DFT results

[HSE06 hybrid DFT] MgCd3O4 (space group No. 65): computed Eg = 1.29 eV
[HSE06+D3(BJ)] C2H3CuClN (space group No. 11): computed Eg = 4.16 eV
[HSE06 hybrid DFT] ZrSc3Au4 (space group No. 107): computed Eg = 0.00 eV
[r2SCAN+rVV10] LiScPb2O6 (space group R3), +1.6% uniaxial strain along [11-20]: computed Eg = 1.51 eV
[r2SCAN meta-GGA] Pd3AuSn2 (space group No. 164): computed Eg = 0.00 eV
[HSEsol] W2IrCo (space group No. 123): computed Eg = 0.00 eV
[SG4] SbPO2F6 (space group No. 2): computed Eg = 4.80 eV
[evGW0@PBEsol] AgIrS2 (space group No. 160): computed Eg = 0.64 eV
[HSEsol] AuCuAl (space group No. 156), in the AuCuZn lattice: computed Eg = 0.00 eV
[r2SCAN+rVV10] Sn2SSeTe2 (space group No. 6): computed Eg = 0.00 eV
[DFT (PBEsol)] TaW6 (space group No. 166): computed Eg = 0.00 eV
[MS0] CrAg5 (space group No. 65): computed Eg = 0.00 eV